Computed values

| Compound | Case | Method | Remark | Initial-state In 1s core-level binding energy shift relative to the In average in the defect-free film [eV] | Initial-state In 1s core-level binding energy shift relative to the same atom in the defect-free structure [eV] |
|---|---|---|---|---|---|
| amorphous InGaZnO4 (cooled at 3 K/ps) | In atom (bonded to 6 O; to 5 O without the defect; 2.69 Å from the defect) at interstitial H (charge +1; as a hydroxyl; nearest metals Ga at 2.5 Å, Ga at 2.6 Å, In at 2.6 Å, In at 2.7 Å and In at 2.7 Å) | r2SCAN | not checked against measurements; a learned potential made the glass; without the cell's charged background, about 0.2 eV higher per unit of positive charge; with the core hole its sign may differ | -0.01 | 0.23 |
| amorphous In-Ga-Zn-O (In:Ga:Zn = 3:1:1) | In atom (bonded to 5 O; 3.97 Å from the defect) at an O vacancy (charge +2; the missing O was bonded to 2 In and 2 Zn; nearest metals Zn at 2.2 Å, In at 2.4 Å, In at 2.5 Å, Zn at 2.7 Å and Ga at 3.4 Å) | r2SCAN | not checked against measurements; a learned potential made the glass; without the cell's charged background, about 0.2 eV higher per unit of positive charge; with the core hole its sign may differ | 0.02 | 0.05 |
| amorphous form of In2O3 | In atom (bonded to 6 O; 3.65 Å from the defect) at an O vacancy holding two H (charge 0; as two H on metals; the missing O was bonded to 4 In; nearest metals In at 1.8 Å, In at 2.4 Å, In at 2.5 Å, In at 3.1 Å and In at 3.7 Å) | r2SCAN | not checked against measurements; a learned potential made the glass; with the core hole its sign may differ | -0.35 | 0.02 |
| amorphous In-Ga-Zn-O (In:Ga:Zn = 4:2:3) | In atom (neighbours O at 2.09, 2.18, 2.22, 2.27 and 2.43 Å; H at 1.80 Å; nearest metal In at 3.08 Å; 1.8 Å from the defect) at an O vacancy holding two H (charge +2; as one H on metal and a hydroxyl; the missing O was bonded to 3 In; nearest metals In at 2.1 Å, In at 2.5 Å, Zn at 2.8 Å, In at 2.9 Å and Zn at 3.4 Å) | r2SCAN | not checked against measurements; a learned potential made the glass; without the cell's charged background, about 0.2 eV higher per unit of positive charge; with the core hole its sign may differ | 0.25 | 0.67 |